At the rev-vdW-DF2 level, LaOsGe3 [I4mm] shows a formation energy per atom of -0.4 eV atom⁻¹.